Computed values

Pr3Ni2Sn7 [Cmmm] by DFT-r2SCAN -> average volume per atom 24 Å3/atom
Ga15RuSi16O48 [Cm] by DFT-r2SCAN -> average volume per atom 11 Å3/atom
LiPr2(CN2)2F3 [C2/c] by DFT-r2SCAN -> average volume per atom 12 Å3/atom
MgSc2O4 [Fd-3m] by r2SCAN+U+rVV10 -> average volume per atom 12 Å3/atom